Simulation summary

compound	space group	system	functional	remark	result
tetragonal NiCoSi4	P4/mmm	Fe incorporated on the Co sublattice, 1 out of 4	PBE	-	N(E) within ~0.4 eV of EF 0.243 states/eV per atom
tetragonal PtBaSi3	I4mm	-	rev-vdW-DF2	-	N(E) within ~0.4 eV of EF 0.308 states/eV per atom
triclinic Th3YP7Cl	P1	near configuration	r²SCAN+SOC	doubtful: the average over energy may be far from the value at the Fermi level itself, and can even change the other way	N(E) within ~0.4 eV of EF 0.053 states/eV per atom
hexagonal strontium digallide (SrGa2)	P6/mmm	-	vdW-DF-C09	-	N(E) within ~0.4 eV of EF 0.414 states/eV per atom
CsK2Na	P4/mmm	-	SCAN	-	N(E) within ~0.4 eV of EF 0.815 states/eV per atom
orthorhombic InAlAg2	Pmm2	-	MS2	-	N(E) within ~0.4 eV of EF 0.285 states/eV per atom
SnGe9	Cm	neutral O interstitial, 30-atom cell	LDA	-	N(E) within ~0.4 eV of EF 0.053 states/eV per atom
orthorhombic WMo2NbSe8	Pmm2	-	LDA	-	N(E) within ~0.4 eV of EF 0.279 states/eV per atom; E_mix (ref. NbMo3Se8 and NbW3Se8, both Pmm2) -0.295 meV/atom
orthorhombic NiFe3B4	Pmn2_1	-	r²SCAN+rVV10	-	N(E) within ~0.4 eV of EF 0.597 states/eV per atom; spin polarization near EF -30.65 %; highest spin magnetic moment among all atomic sites 1.688 μ_B
TaW3S7Se	P3m1	neutral W vacancy (site 2 of 3), 36-atom cell	PBE+D3(BJ)	-	N(E) within ~0.4 eV of EF 0.276 states/eV per atom
D022 zirconium trialuminide	I4/mmm	-	PBEsol	-	N(E) within ~0.4 eV of EF 0.359 states/eV per atom
trigonal TiWSe2Te2	P3m1	-	rev-vdW-DF2	-	N(E) within ~0.4 eV of EF 0.456 states/eV per atom
rhombohedral Sn2CuAgNi4	R-3m	-	WC	-	N(E) within ~0.4 eV of EF 0.581 states/eV per atom
trigonal Ga2NP	P3m1	ε_biaxial = -4.5%, strain plane (0001)	LDA	-	N(E) within ~0.4 eV of EF 0.112 states/eV per atom
MgZn	P63/mmc	neutral Zn-on-Mg antisite (6-fold site), 36-atom cell	PBEsol	-	N(E) within ~0.4 eV of EF 0.308 states/eV per atom
monoclinic TiZr2HfN4	P2/m	+1.2% biaxial strain in the (001) plane (hexagonal {0001})	rSCAN	-	N(E) within ~0.4 eV of EF 0.364 states/eV per atom